Calculated properties

1. La₂AuIn₈ [#123], substitutional Pd on the Au site, substituted fraction x = 1/4: HSE substitution energy -1.16 eV